Simulation summary

According to PBEsol+SOC, FeCo2Rh in Pmm2 (remark: not the ground state) has a density of electronic states g(E) within roughly 0.2 eV on either side of the Fermi level of 1.442 states/eV per atom, a largest on-site spin moment of 2.448 Bohr magnetons, a largest magnitude of the atomic orbital moment μL of 0.074 Bohr magnetons and a total energy with respect to the I4̄m2 structure of 4.11 meV/atom.

At the r2SCAN level, Sc₃S in R3̄c (remark: doubtful: the average over energy may be far from the value at the Fermi level itself, and can even change the other way) shows a density of electronic states g(E) within roughly 0.2 eV on either side of the Fermi level of 1.125 states/eV per atom.